DFT results

Crystal, Symmetry, experimental value, Method, Formation energy from the elements [eV atom⁻¹]
orthorhombic chromium(II) sulfide, "Pbcm, no. 57", CrS (phase not stated): formation enthalpy -155.7 kJ/mol (298 K), GGA-PBE, -0.5
tetragonal ScCoInAl4, "P4/mmm, no. 123", -, r²SCAN, -0.4
tetragonal GdPt3Si, "P4mm, no. 99", -, GGA-PBE, -1.1
SrTiF6, R-3m, -, PBE0, -3.8
tetragonal CrTiN2, "I4_1/amd, no. 141", -, r²SCAN, -1.4
hexagonal TlOs3O9, "P6mm, no. 183", -, r²SCAN, -1.1
trigonal Mg2ThBr6, "P3m1, no. 156", -, r2SCAN+rVV10, -1.7
trigonal Na2CeAs2, "P-3m1, no. 164", -, r2SCAN+rVV10, -1.0
tetragonal BeB2O4, "I-4, no. 82", -, GGA-PBE, -2.4
tetragonal potassium metagallate, "I-42d, no. 122", -, r²SCAN, -2.0
orthorhombic LiAlGeO4, "Imma, no. 74", -, r²SCAN, -2.5
hexagonal YbIrAs, "P-62m, no. 189", -, r²SCAN, -1.0
monoclinic AgMnF3, "C2/m, no. 12", -, r2SCAN+U, -2.2
rhombohedral lanthanum lutetium oxide, "R-3, no. 148", -, r²SCAN, -3.7
monoclinic Mn7O6Cl2, "P2, no. 3", -, r2SCAN+U, -1.8
tetragonal lithium hexafluorotantalate, "P4_2/m, no. 84", -, r²SCAN, -3.4